DFT results

Within HSE06, Zr5Co [P4/mmm] is found to have an electronic DOS in a window of about ±0.2 eV centered on the Fermi energy of 0.789 states/eV per atom. ordered Ta0.125Nb0.875 [P4/mmm] (on the lattice of TaW7) was studied in PBEsol, where its electronic DOS in a window of about ±0.2 eV centered on the Fermi energy equals 1.332 states/eV per atom. YCu2In [Fm-3m] (on the lattice of HfCu2In) was studied in rSCAN, where its electronic DOS in a window of about ±0.2 eV centered on the Fermi energy equals 0.285 states/eV per atom and its Fermi-surface average of vF equals 7.307 10⁵ m/s. Within HSE06, TaMo2S2Se4 [P3m1] is found to have an electronic DOS in a window of about ±0.2 eV centered on the Fermi energy of 0.380 states/eV per atom. LiRh2NiC [P4/mmm] (on the lattice of MgRh2NiC) was studied in LDA, where its electronic DOS in a window of about ±0.2 eV centered on the Fermi energy equals 0.841 states/eV per atom and its largest on-site spin moment equals 0.000 Bohr magnetons. Within HSE06, YV2Ga2 [I4/mmm] (at 15 GPa) is found to have an electronic DOS in a window of about ±0.2 eV centered on the Fermi energy of 0.635 states/eV per atom. Within HSE06, Ca2Pd2Ag [Immm] is found to have an electronic DOS in a window of about ±0.2 eV centered on the Fermi energy of 0.263 states/eV per atom. Within AM05, La2BCl [R-3m] is found to have an electronic DOS in a window of about ±0.2 eV centered on the Fermi energy of 0.920 states/eV per atom and a Fermi-surface average of vF of 1.755 10⁵ m/s. Within PBEsol, Y3AlN [Pm-3m] is found to have an electronic DOS in a window of about ±0.2 eV centered on the Fermi energy of 0.382 states/eV per atom, an isotropic shear modulus μ (Hill approximation) of 71.34 GPa, a modulus of elasticity (Hill average) of 171.2 GPa, a C11 of 199.8 GPa, a C12 of 42.83 GPa and a C44 of 66.94 GPa. YRuP [P-62m] was studied in r²SCAN+SOC, where its electronic DOS in a window of about ±0.2 eV centered on the Fermi energy equals 0.274 states/eV per atom. ZrV3CN3 [Amm2] was studied in LDA, where its electronic DOS in a window of about ±0.2 eV centered on the Fermi energy equals 0.465 states/eV per atom. Within LDA, Ca2Au3Si [R-3m] is found to have an electronic DOS in a window of about ±0.2 eV centered on the Fermi energy of 0.370 states/eV per atom. PtSi (platinum silicide) [C2/m] was studied in LDA, where its electronic DOS in a window of about ±0.2 eV centered on the Fermi energy equals 0.294 states/eV per atom and its Fermi-surface average of vF equals 10.56 10⁵ m/s. Within r²SCAN+D3(BJ)-ATM, Ta5V [P4/mmm] (+3% uniaxial strain along [110], other dimensions held) is found to have an electronic DOS in a window of about ±0.2 eV centered on the Fermi energy of 1.426 states/eV per atom, an energy difference ΔE with respect to the unstrained lattice of 12.34 meV per atom and a longitudinal stress in uniaxial tension (+) or compression (−) of 7.503 GPa. Ta2WNi [P4/mmm] was studied in vdW-DF3-opt1, where its electronic DOS in a window of about ±0.2 eV centered on the Fermi energy equals 0.938 states/eV per atom and its Fermi-surface average of vF equals 3.256 10⁵ m/s. Within PBEsol, YZn2 [P-62m] is found to have an electronic DOS in a window of about ±0.2 eV centered on the Fermi energy of 0.783 states/eV per atom, an isotropic shear modulus μ (Hill approximation) of 34.42 GPa, a modulus of elasticity (Hill average) of 89.60 GPa, a C11 of 107.9 GPa, a C12 of 43.71 GPa and a C13 of 66.82 GPa.